DFT results

Crystal & Space group & System & observed & Theory & Remark & Result \\
\hline
K$_2$MgH$_4$(001) & I4/mmm & 20.1 Å film & - & PBEsol+D3(BJ) & doubtful & computed direct band gap 3.769 eV \\
ScSH & P-6m2 & (11-20) surface, 8.7 Å film & - & HSE03 & - & computed direct band gap 2.226 eV \\
K4BeP2 & R-3m & - & - & HSEsol & - & computed direct band gap 1.771 eV \\
Ca$_2$PbBr$_6$ & P-31m & - & - & SG4 & - & computed direct band gap 3.704 eV \\
SrTcO3 & C2/m & - & - & r2SCAN+rVV10 & - & computed direct band gap 0.604 eV \\
BeZn3S4 & I-42m & - & - & HSE06 & - & computed direct band gap 3.920 eV; hole effective mass m$_h$* harmonically averaged over directions 0.439 mₑ \\
InTaO$_4$(100) & Cmmm & 10.1 Å film & - & r2SCAN+D3(BJ)-ATM & - & computed direct band gap 0.279 eV \\
SnGe$_5$(010) & P2$_1$/m & 6.2 Å film, hydrogen-capped & - & HSE06 & - & computed direct band gap 2.039 eV \\
Sn2BiSbSe5 & Cm & (010) surface, 11.7 Å film & - & HSE06 & - & computed direct band gap 1.367 eV \\
GaAl$_2$As$_2$Sb(010) & Imm2 & 12.4 Å film & - & HSE06 & - & computed direct band gap 1.778 eV \\
ScInSnF$_6$ & P3 & two-dimensional structure, 2 layers & - & HSE12s & - & computed direct band gap 3.146 eV \\
InGa2P2Sb & Cm & (010) surface, 4.1 Å film & - & vdW-DF & - & computed direct band gap 1.857 eV \\
Fr$_2$SnI$_4$(100) & I4/mmm & 12.3 Å film & - & HSE12s & - & computed direct band gap 1.783 eV \\
KLi$_2$As & R-3m & - & - & HSE06 & - & computed direct band gap 1.065 eV; hole effective mass m$_h$* harmonically averaged over directions 0.385 mₑ \\
Zn2SnGeAs4 & I-4 & - & - & HSEsol & - & computed direct band gap 0.752 eV; hole effective mass m$_h$* harmonically averaged over directions 0.102 mₑ \\
Rb$_2$CuTaSe$_4$ & Fddd & - & - & HISS & - & computed direct band gap 3.382 eV \\
InSbGeTe$_4$ & R3m & - & - & r²SCAN & - & computed direct band gap 0.815 eV \\
Th2N2S & P-3m1 & (11-20) surface, 8.0 Å film & - & HISS+SOC & - & computed direct band gap 2.841 eV \\
W$_2$RuSe$_4$(100) & P-1 & 13.1 Å film & - & GW (G0W0@r2SCAN) & - & computed direct band gap 1.542 eV \\
ordered In$_{0.2}$Ga$_{0.8}$As(010) & Cm & 4.1 Å film & In0.2Ga0.8As (alloy, F-43m): band gap = 1.13 eV (film, 300 K, direct, epitaxial single crystal on (100) GaAs, n = 1e17 to 1e18 cm-3, electroreflectance) & HSE12s & - & computed direct band gap 2.387 eV \\
RaBiO$_2$I(100) & Cmcm & 6.2 Å film & - & PBEsol & - & computed direct band gap 2.521 eV \\
Cu2HfS2Se & C2/m & (001) surface, 6.6 Å film & - & HSE06 & - & computed direct band gap 1.529 eV \\
CdGeO3 & C2/c & (001) surface, 5.3 Å film & - & N12-SX & - & computed direct band gap 3.148 eV \\
NaAuSe$_2$(010) & P2$_1$/c & 12.5 Å film & - & PBEsol & doubtful: the gap is so narrow that the bands may be crossed or inverted & computed direct band gap 0.137 eV \\